Calculated properties

According to r2SCAN on HSE06 geometries, a Tc substitutional on Zn in ZnO (charge +3, spin 1, about C3v symmetry, nucleus: Zn with 4 O at 1.90 to 2.24 Å, 3.11 Å from the atom with the most spin, mean of 3 alike) has a zinc-67 nuclear quadrupole coupling constant (NQCC) of 44.8 MHz and a net unpaired spin inside the atomic Voronoi polyhedron of 0.010 electrons.
According to r2SCAN on HSE06 geometries, the (Zn(Al) + H(i)) complex in corundum (Al2O3) (charge +1, spin 1/2, about C1 symmetry, nucleus: Zn with 4 O at 1.83 to 2.23 Å and 1 H at 2.03 Å, part of the defect, 2.59 Å from the atom with the most spin) has a zinc-67 nuclear quadrupole coupling constant (NQCC) of 45.6 MHz and a net unpaired spin inside the atomic Voronoi polyhedron of 0.018 electrons.